Li$_2$MnBr$_5$ (Cm) / r²SCAN / lattice constant a 10.36 Å / lattice constant b 8.565 Å / lattice constant c 6.121 Å